## SiSn in Fmmm, +1.6% biaxial strain in the (010) plane, other dimensions held
GGA-PBEsol results
energy relative to the unstrained cell: 5.526 meV/atom
mean in-plane stress, positive in tension: 2.042 GPa

## Mg2Pb3S4Se in R3m
r2SCAN+SOC results
volume: 30.0 Å³/atom